- fluorinated (10-10)-oriented wurtzite ZnO, fluorine areal density 11.9×10¹⁴ cm⁻², ligand transfer F* + B(OCH3)3 → OCH3* + BF(OCH3)2, which hands OCH3 to a top Zn atom (originally bonded to 4 F and 1 O), surface area of 1.34 nm² per cell: r2SCAN+rVV10 (remark: the surface is metastable, as it has a lower form) bond length of the newly formed O–Zn bond in the product state 1.94 Å